DFT results

LAK run on Al_Hf in the TiN(111)/m-HfO₂(001)/TiN(111) stack, in the m-HfO₂ dielectric, 3.1 Å from the terminating plane of the electrode at interface 1, first shell of 6 O, density per area 6.3×10¹³ cm⁻² (remark: one site in one model; not checked against measurements) finished: formation energy at the electrode's Fermi level, against fcc Al and hcp Hf = 1.00 eV
ωB97M-V without VV10//ωB97X-D3(BJ) run on gaseous NiI, name: nickel monoiodide finished: molecular dipole moment = 4.71 D
GGA-PBEsol run on Al in Fm-3m finished: cohesive energy = 3.81 eV/atom; vs measured: cohesive energy 3.42 eV per atom (sublimation energy)
r²SCAN ΔSCF run on alpha-quartz SiO₂ in P3₂21, complex formed by a fluorine-for-oxygen substitution and a magnesium-for-silicon substitution, charge -1, atom: F with 1 Si at 1.61 Å and 1 Mg at 2.04 Å, part of the defect (remark: such values missed their lab check, which had only other elements) finished: F 1s BE shift referenced to the fluorine-on-oxygen defect with charge +1 = -3.30 eV, initial-state F 1s binding-energy shift with respect to the F_O defect with charge +1 = -3.57 eV, F 1s XPS shift due to final-state effects (referenced to fluorine substituting for oxygen in the +1 charge state) = 0.27 eV
GGA-PBEsol run on rutile TiO2 with 2 Y for Ti and 1 O vacancy in 8 formula units, lowest arrangement found, (001) film at +2% biaxial strain, space group Imm2, the ideal rutile cell's axes a ≤ b (remark: not checked against measurements) finished: a = 4.852 angstrom, lattice parameter b = 4.852 angstrom, c lattice parameter = 3.083 angstrom, V/f.u. = 36.08 Å3, maximum absolute deviation of the lattice angles α, β, γ from 90° = 6.3 degrees
rev-vdW-DF2//r²SCAN+rVV10 run on Mo(110) + 1.2 S/nm² (adsorbed on the bare surface), reaction S(g) → S(surface), A = 0.84 nm² per surface cell (remark: r2SCAN+rVV10 missed its lab check) finished: average ΔE of reaction over the coverage range from zero to the present coverage = -6.22 eV
r2SCAN meta-GGA run on amorphous In-Ga-Zn oxide (In:Ga:Zn = 4:2:3), Ga atom (bonded to 4 O; 3.18 Å from the defect) at an O vacancy holding one H (charge +1; as H on metal; the missing O was bonded to 2 In and 1 Ga; nearest metals Ga at 1.6 Å, In at 2.1 Å, In at 2.9 Å, In at 3.1 Å and Ga at 3.2 Å) (remark: such values missed their lab check; a learned potential made the glass) finished: ⁷¹Ga quadrupolar coupling constant C_Q = 14.9 MHz, electric field gradient asymmetry parameter = 0.70
r²SCAN+rVV10 run on Ga-substituted anatase TiO₂ with 2 Ga on the Ti sublattice and 1 vacancy on the O sublattice per 24 f.u., lowest-energy configuration found, zero stress (remark: this method missed its lab check; these methods wrongly put other TiO2 phases below rutile) finished: energy relative to rutile = 6.2 meV per formula unit
r²SCAN+rVV10 run on layered hexagonal (held flat) AlN with Gd on 33.3% of the cation sites, stress-free, one quasi-random Al32Gd16N48 cell (remark: not checked against measurements) finished: energy relative to the wurtzite phase = 250.1 meV per formula unit
PBEsol ΔSCF on r²SCAN+rVV10 geometries run on surface-hydroxylated m-HfO₂(-111) (2.3 OH_t and 2.3 OH_br per nm²), C atom (bonded to 2 H, N and C) of intact adsorbed (3-aminopropyl)triethoxysilane, coverage 0.76 × 10¹⁴ cm⁻² (remark: its lab check passed, but had no case like this; partly dissociated, with a bond stretched by over 18%; a bond of the surface opens) finished: C 1s core-level binding energy (CLBE, from the surface's pre-adsorption vacuum level, aligned to one measured peak) = 291.01 eV
RPBE ΔSCF on r²SCAN+rVV10 geometries run on clean C54-TiSi₂(001), F atom (bonded to B, and to Ti of the surface; one of 2 alike) of intact adsorbed BF3, coverage 0.64 × 10¹⁴ cm⁻² (remark: not checked against measurements; the thin slab distorts; the surface is metastable, as it has a lower form) finished: F 1s XPS chemical shift referenced to F bonded to B in the free BF₃ molecule after addition of the adsorbate-free surface's work function = -4.91 eV
transition-state theory on r²SCAN+rVV10 run on clean Ru(0001) surface, trimethylaluminium adsorbed on a full inhibitor layer of butanethiol (bound by BuSH → C4H9S* + ½ H2; 5.7 per nm²), less one molecule per cell,, slab cell with a surface area of 1.57 nm² (remark: not checked against measurements; with estimated vibrations) finished: Arrhenius activation energy for molecular desorption (250 °C) = 0.31 eV, log10 of the attempt frequency for molecular desorption in s⁻¹ at 250 °C = 15.9, log10[k_des,mol (s⁻¹)] at 150 °C = 12.2, log10[k_des,mol (s⁻¹)] at 250 °C = 12.9
r²SCAN with HSE06 band edges run on HfZrO₄ in P-1, gallium-for-hafnium substitution, atomically ordered alloy, growth limit most favourable to defect formation, gallium and hafnium chemical potentials of -3.57 and -9.21 eV, respectively, measured from the elements (remark: not checked against measurements) finished: defect formation energy of the -1 charge state for E_F at the valence band edge = 3.50 eV, defect formation enthalpy with the Fermi energy at midgap = 0.81 eV
HSE06 on r²SCAN+rVV10 geometries run on polar Pca2₁ Hf₀.₅Zr₀.₅O₂ with anion-site N at 6.25% and charge-compensating O vacancies at 3.12% of the O sites, 0 GPa, Hf₁₆Zr₁₆O₅₈N₄ quasirandom supercell, single configuration (remark: not checked against measurements) finished: theoretical band gap (counting any defect levels) = 4.7 eV
ωB97X-D3(BJ) run on gaseous Mo(NtBu)Br⁺, triplet, cation of: bromo(tert-butylimido)molybdenum finished: stockholder (Hirshfeld) charge on Mo = 0.89 e, Hirshfeld charge on the NtBu ligand = 0.17 e, stockholder (Hirshfeld) charge on Br = -0.06 e, Hirshfeld spin density on Mo = 2.05, Hirshfeld spin population summed over the atoms of the tert-butylimido (NtBu) ligand = -0.16, Hirshfeld spin density on Br = 0.11
rev-vdW-DF2 with HSE06 band edges run on ScAl7N8 in Cm, Na on Sc's site, an ordered alloy, with the pure elements as reservoirs (remark: not checked against measurements) finished: defect formation enthalpy with the Fermi energy at midgap = 5.80 eV, most stable charge state with the Fermi level at midgap = -2 e
ωB97M(2)//PBE0-D3(BJ) run on gas-phase reaction Hf(MeCp)(NH2)3 → Hf(MeCp)(NH2)2 + NH2 (remark: not checked against measurements) finished: DH_298 (bond dissociation enthalpy) = 429.8 kJ/mol
PBEsol on HSE06 geometries run on wurtzite ZnO, complex formed by a tin-for-zinc substitution and a vacancy on the zinc sublattice, charge +2, spin 1, about Cs symmetry, nucleus: Zn with 4 O at 1.97 to 1.98 Å, 3.55 Å from the atom with the most spin, mean of 2 alike (remark: the isotropic part lacks core polarization) finished: isotropic hyperfine coupling constant of ⁶⁷Zn = -2.22 MHz, b(⁶⁷Zn) (hyperfine convention A∥ = a + 2b) = 0.20 MHz
HSE06-D3(BJ)//r²SCAN+rVV10 run on (100) silicon with a 2×1 dimer reconstruction and every dimer atom singly F-terminated, etch step (*Si)2SiF2 + HCl(g) → (*Si)SiClF2 + *SiH (HCl breaking the Si-Si back bond; once the site has reacted with 1 F2), 1.18 nm² slab model (remark: its k-points omit Γ, so the gap may be too wide) finished: theoretical HOMO–LUMO gap of the thin slab before the step, including surface states = 1.91 eV, pre-reaction highest occupied energy level of the slab with respect to vacuum = -7.11 eV, lowest unoccupied level of the slab relative to the vacuum level before reaction = -5.20 eV, theoretical electronic gap of the thin slab model at the TS geometry, counting surface states = 1.70 eV, theoretical post-reaction thin-slab bandgap (products adsorbed, surface states included) = 2.03 eV
r²SCAN-D4//PBE0-D3(BJ) run on gas-phase reaction Sn(hmds)2 + NH3 → Sn(NH2)(hmds) + SiMe3(NHSiMe3), hmds: bis(trimethylsilyl)amido (remark: not checked against measurements) finished: 298 K reaction enthalpy = -2.5 kJ/mol
r2SCAN meta-GGA run on interstitial H at the Σ7 (321)[-111] symmetric tilt grain boundary in CsCl-type RuAl, 1.0 at/nm² of solute finished: shortest hydrogen-ruthenium distance = 1.73 angstrom, shortest hydrogen-aluminum distance = 1.93 angstrom, Bader charge on the hydrogen solute = -0.42 e, additional expansion perpendicular to the boundary plane vs. the clean boundary = 0.05 angstrom
r²SCAN+rVV10 run on clean Pt(111) surface, tricarbonyl(trimethylenemethane)ruthenium adsorbed on a full inhibitor layer of aniline (bound by aniline → aniline*; 1.8 per nm²), less one molecule per cell,, slab cell with a surface area of 1.67 nm² finished: shortest adsorbate–surface Ru–Pt distance (Ru of the adsorbate, Pt of the surface) = 2.57 angstrom, shortest adsorbate–surface C–Pt distance (C of the adsorbate, Pt of the surface) = 1.99 angstrom, vertical position of the precursor's Ru atom relative to the topmost non-hydrogen atom of the unperturbed layer, positive above = -0.8 angstrom, net QTAIM (Bader) charge of the adsorbed species = -0.30 e
binary-encounter-Bethe (BEB) theory on Hartree-Fock orbitals with an ωB97M-V threshold run on gaseous Al(NMe2), name: (dimethylamido)aluminium (remark: not checked against measurements) finished: electron-impact ionization rate constant (Maxwellian EEDF, T_e = 2 eV) = 7.8e-16 m³/s, electron-impact ionization rate constant (Maxwellian EEDF, T_e = 3 eV) = 4.5e-15 m³/s, electron-impact ionization rate constant (Maxwellian EEDF, T_e = 5 eV) = 2.2e-14 m³/s, electron-impact ionization rate constant (Maxwellian EEDF, T_e = 10 eV) = 9.3e-14 m³/s
r2SCAN meta-GGA run on cuprite Cu₂O, magnesium-for-copper substitution, charge-state-specific ground-state geometry (remark: not checked against measurements) finished: lowest of the three principal elastic dipole components, charge +1, Fermi level pinned to the VBM (positive = lattice dilation) = -11.1 eV, intermediate principal value of the force dipole tensor (elastic dipole, positive for dilation of the crystal) in the +1 charge state, E_F at the valence band top = -10.4 eV, highest elastic dipole principal value for the defect with charge +1, Fermi level at the top of the valence band (expansion positive) = -9.1 eV
RPBE on rescaled r²SCAN geometries run on additional H atom in a-Pd₇₈Cu₆Si₁₆, in one cell, at the highest saddle of the easiest endless path, with nearby atoms Cu 1.67, Pd 1.70, Pd 1.76 Å away, without zero-point energy (remark: the same calculation in r2SCAN missed its lab check on diffusion barriers; for H in metallic glasses such barriers are mostly above the measured ones; a learned potential made the glass) finished: overall activation barrier per atom for permeation from H₂ in the gas phase = 0.25 eV, E_a for diffusion = 0.31 eV
r²SCAN ΔSCF on r²SCAN+rVV10 geometries run on bare Ir(111), Si atom (bonded to O and 3 C) of intact adsorbed SiMe3(OMe), coverage 0.98 per nm² (remark: its lab check passed, but had no case like this) finished: binding energy of the Si 2p3/2 photoemission line (zero at the Fermi level, calibrated using one measured line) = 100.80 eV
ωB97X-D3(BJ) run on gas-phase reaction MoOF4 + Si(OH)(OSiH3)3 → MoO(OSi(OSiH3)3)F3 + HF, second reactant: a molecular model of a lone silanol; surface modeled: silica finished: entropy of activation at 298 K and 1 bar (singlet pathway, from separated reactants) = -204.7 J/(mol K), ZPE contribution to ΔH‡ relative to the separated reactants on the singlet surface = -3.3 kJ/mol
scalar-relativistic LDA run on an isolated pair of neutral O and Cu atoms, lowest electronic state found, relative to the separate atoms (remark: not checked against measurements) finished: energy relative to the separated atoms at R = 1.5 Å = -3.886 eV
r²SCAN+rVV10 run on t-Hf₀.₅Zr₀.₅O₂:Sc (P42/nmc) with 6.25% Sc on the cation sublattice and 1.56% charge-compensating V_O on the O sublattice, ε_xx = ε_yy = -2% referred to the polar phase's (111) plane, this phase's own lowest-energy orientation, one SQS realization, Hf₁₅Zr₁₅Sc₂O₆₃ (remark: the tetragonal cell is distorted, and is tetragonal only on average) finished: O effective coordination number = 3.3, average bond length of O = 2.134 angstrom
G0W0@r²SCAN + r²SCAN relaxation energies run on cubic AlP, ruthenium in an interstitial position (remark: a lower state may be missing; less sure for a partly filled d or f shell; not converged with the cell's size; not checked against measurements) finished: (2+/+) CTL above the VBM = 1.07 eV
r2SCAN meta-GGA run on interstitial H in non-crystalline In-Zn oxide of metal ratio In:Zn = 5:1, number of atoms: 174, sample index: 3, Fermi level: CBM, reference: ½H₂ (remark: a learned potential made the glass; not checked against measurements; the trap may ionise in a larger cell; includes a lasting rearrangement of the glass) finished: formation energy of the charge -1 defect at its most stable site as an OH group with two electrons trapped alongside = -0.57 eV
HSE06 hybrid DFT run on beta-Si₃N₄, gold in an interstitial position, charge -2, spin 1/2, about Cs symmetry, nucleus: Si with 4 N at 1.69 to 1.75 Å, 3.17 Å from the atom with the most spin, mean of 2 alike (remark: this charge is never the stable one; the isotropic part lacks core polarization) finished: ²⁹Si isotropic hyperfine coupling constant = -55.5 MHz, anisotropic ²⁹Si hyperfine constant b (A∥ = a + 2b) = -2.90 MHz